DFT results

Crystal, System, Functional, on-site IFC of P (isotropic) [eV/Å²]
cubic boron arsenide, "P_As, neutral charge state", DFT (PBEsol), 20.2